First-principles data

Q: What does r²SCAN+rVV10 give for NbReSeTe3 in P3m1?
A: The lowest zone-centre optic mode frequency (negative when imaginary) is 24.07 cm^-1.

Q: What does DFT-r2SCAN give for HfRu2As2 in I4/mmm (on the lattice of HfRu2P2)?
A: The lowest zone-centre optic mode frequency (negative when imaginary) is 93.13 cm^-1.